DFT results

| crystal | space group | theory | result |
|---|---|---|---|
| Bi1 Ga4 In1 | F-43m | r2SCAN | mean energy of the filled gallium 4p states measured from the Fermi level -4.33 eV; bismuth 6s occupation number per atom 1.8; mean energy of the filled bismuth 6s states measured from the Fermi level -10.56 eV; bismuth 6p occupation number per atom 2.7; mean energy of the filled bismuth 6p states measured from the Fermi level -3.02 eV |
| BaYGa | P4/nmm | r2SCAN | barium 5p occupation number per atom 6.0; mean energy of the filled barium 5p states measured from the Fermi level -14.34 eV; yttrium 4d occupation number per atom 2.0; mean energy of the filled yttrium 4d states measured from the Fermi level -1.54 eV; gallium 4s occupation number per atom 1.4; mean energy of the filled gallium 4s states measured from the Fermi level -5.80 eV |